First-principles data

hydroxylated α-Al2O3(0001), with 15.3 bridging OH per nm², band of the symmetric C-H stretch of CH3 bonded to Al (5 modes per cell) at the reacting site after the step O-SiMe3* + Al2Me6 → O-Al2Me5* + SiMe4 (earlier: SiMe3(NMe2) binds at O-H and loses NMe2 as HNMe2), 1.4 nm² cell; r²SCAN+rVV10 (remark: such values missed their lab check in r2SCAN+rVV10; the product may have lower forms); lower end of the band's harmonic frequency range: 2958 cm-1; ω_harm (highest mode of the band): 2992 cm-1; harmonic vibrational wavenumber for light polarised along the surface normal: 2981 cm-1; harmonic wavenumber for an electric field parallel to the surface: 2968 cm-1
amorphous SiO2 with a surface OH density of 4.1 nm⁻², band of the antisymmetric deformation of CH3 bonded to N (mixed with the antisymmetric deformation of CH3 bonded to C; scissor of CH2 bonded to C and N; 5 modes per cell) at the reacting site before the step O-H* + (O)2Hf(NEtMe)2* → (O)3Hf(NEtMe)* + HNEtMe (earlier: Hf(NEtMe)4 binds at O-H and loses NEtMe as HNEtMe, then the grafted group loses NEtMe as HNEtMe to another O-H), 1.5 nm² supercell; r²SCAN+rVV10 (remark: such values missed their lab check in r2SCAN+rVV10; one small patch, and a learned potential made the glass); lower end of the band's harmonic frequency range: 1460 cm-1; ω_harm (highest mode of the band): 1501 cm-1; harmonic vibrational wavenumber for light polarised along the surface normal: 1472 cm-1; harmonic wavenumber for an electric field parallel to the surface: 1487 cm-1
β-Si3N4(10-10) with 4.5 NH2 and 4.5 NH per nm², band of the Si-N stretch of NH2 bonded to Si (3 modes per cell), 1.3 nm² cell; r²SCAN+rVV10 (remark: such values missed their lab check in r2SCAN+rVV10); lower end of the band's harmonic frequency range: 846 cm-1; ω_harm (highest mode of the band): 866 cm-1
Si(100)-(2×1), with one H on each dimer atom, band of the rock of CH3 bonded to Al (the lower in wavenumber of 2 such; 2 modes per cell) at the reacting site after the step Si-H* + AlMe3 → Si-AlMe2* + CH4, 1.2 nm² cell; r²SCAN+rVV10 (remark: the product may have lower forms); lower end of the band's harmonic frequency range: 610 cm-1; ω_harm (highest mode of the band): 640 cm-1
bare Ge(100), with buckled dimers (p(2×2)), band of the skeletal bend at N bonded to two C, Ge and Hf (mixed with the Ge-N stretch of N bonded to two C, Ge and Hf; skeletal bend at Hf bonded to two Ge and three N; the 2nd highest in wavenumber of 3 such; 3 modes per cell) at the reacting site after the step Hf(NEtMe)4 → Hf(NEtMe)3* + NEtMe*, 1.3 nm² cell; r²SCAN+rVV10 (remark: the product may have lower forms); lower end of the band's harmonic frequency range: 452 cm-1; ω_harm (highest mode of the band): 492 cm-1; harmonic vibrational wavenumber for light polarised along the surface normal: 467 cm-1; harmonic wavenumber for an electric field parallel to the surface: 472 cm-1
bare Ir(111) surface, band of the umbrella of CH3 bonded to Si (3 modes per cell) at the reacting site before the step SiMe3* → SiMe2* + Me* (earlier: SiMe3(NMe2) dissociates at its bond to NMe2), 1.0 nm² supercell; r²SCAN+rVV10 (remark: such values missed their lab check in r2SCAN+rVV10); lower end of the band's harmonic frequency range: 1235 cm-1; ω_harm (highest mode of the band): 1247 cm-1
amorphous InGaZnO4 with a surface OH density of 6.9 nm⁻², band of the antisymmetric C-H stretch of CH3 bonded to Si (the higher in wavenumber of 2 such; 3 modes per cell) at the reacting site after the step O-H* + O-SiMe2(NMe2)* → (O)2SiMe2* + HNMe2 (earlier: SiMe2(NMe2)2 binds at O-H and loses NMe2 as HNMe2), 1.2 nm² supercell; r²SCAN+rVV10 (remark: such values missed their lab check in r2SCAN+rVV10; one small patch, and a learned potential made the glass; the product may have lower forms); lower end of the band's harmonic frequency range: 3098 cm-1; ω_harm (highest mode of the band): 3104 cm-1
bare Ru(0001), band of the C-H stretch of CH3 bonded to N (the higher in wavenumber of 2 such; 2 modes per cell) at the reacting site before the step NMe2* → NMe* + CH3* (earlier: NMe2 is adsorbed alone), 1.0 nm² cell; r²SCAN+rVV10 (remark: such values missed their lab check in r2SCAN+rVV10); lower end of the band's harmonic frequency range: 2978 cm-1; ω_harm (highest mode of the band): 2983 cm-1